Simulation summary

- CaCuY2 (P4/mmm): r²SCAN room-temperature resistivity 49.7 μΩ·cm
- Mo3NbW2 (Amm2): r²SCAN room-temperature resistivity 5.0 μΩ·cm
- Sc4HfCu (P4/mmm): r²SCAN room-temperature resistivity 102.7 μΩ·cm
- Ir2Nb3Zr3 (Pmm2): r²SCAN room-temperature resistivity 43.6 μΩ·cm
- RhRu7 (Fm-3m): GGA-PBEsol room-temperature resistivity 8.2 μΩ·cm
- Al3Ge (Pm-3m): GGA-PBEsol room-temperature resistivity 6.8 μΩ·cm
- GaNb2Ta (P4/mmm): GGA-PBEsol room-temperature resistivity 21.2 μΩ·cm
- AlRh2Ta (I4/mmm): r²SCAN room-temperature resistivity 35.9 μΩ·cm
- N6NbZr5 (P-6m2): GGA-PBEsol room-temperature resistivity 31.2 μΩ·cm
- SnW (P6/mmm), at the lattice parameters of VSn: r²SCAN room-temperature resistivity 16.5 μΩ·cm
- InNi2Zn (P6_3/mmc): r²SCAN room-temperature resistivity 8.5 μΩ·cm
- Ta2V4C3 (P3m1): r²SCAN room-temperature resistivity 32.9 μΩ·cm
- IrV3Zr2 (R-3m): r²SCAN room-temperature resistivity 19.4 μΩ·cm
- SbSiTa (P4/nmm): GGA-PBEsol room-temperature resistivity 27.8 μΩ·cm
- AgAu (P4/nmm), at the lattice parameters of AgIn: GGA-PBEsol room-temperature resistivity 13.5 μΩ·cm
- LaSi3Zr (P6_3/mmc), at the lattice parameters of LaTaSi3: r²SCAN room-temperature resistivity 20.2 μΩ·cm
- TiRu2Al3 (P4/mmm): GGA-PBEsol room-temperature resistivity 20.9 μΩ·cm
- Ti3W5 (I-4m2): GGA-PBEsol room-temperature resistivity 20.0 μΩ·cm
- C2HfN2Ti3 (Cmmm): r²SCAN room-temperature resistivity 20.4 μΩ·cm
- MgAgInAl (Cm), on the lattice of MgAgInGa: r²SCAN room-temperature resistivity 8.6 μΩ·cm
- NiSiTa (C2/m): r²SCAN room-temperature resistivity 28.4 μΩ·cm
- Ag3NPd (Pm-3m): r²SCAN (remark: doubtful) room-temperature resistivity 18.8 μΩ·cm
- MgScTa (I4mm): r²SCAN room-temperature resistivity 55.7 μΩ·cm
- C4Mo3W (P-6m2): GGA-PBEsol room-temperature resistivity 8.4 μΩ·cm
- CInTi3 (Cmmm), at the lattice parameters of Ti3InN: r²SCAN room-temperature resistivity 48.0 μΩ·cm
- Ge2NSc2Y2 (I4/mmm): r²SCAN room-temperature resistivity 111.0 μΩ·cm
- Al4IrRh2 (Cmmm): GGA-PBEsol room-temperature resistivity 12.6 μΩ·cm
- GeNiZr (P6_3mc): GGA-PBEsol (remark: doubtful) room-temperature resistivity 43.6 μΩ·cm
- Cu3Sb (I4/mmm), on the lattice of Ni3Sb: GGA-PBEsol room-temperature resistivity 6.3 μΩ·cm
- RhRu3 (P6_3/mmc): r²SCAN room-temperature resistivity 9.0 μΩ·cm
- CuSr2 (I4/mmm): r²SCAN room-temperature resistivity 24.0 μΩ·cm
- Ta3VW2C3 (P3m1): r²SCAN room-temperature resistivity 23.9 μΩ·cm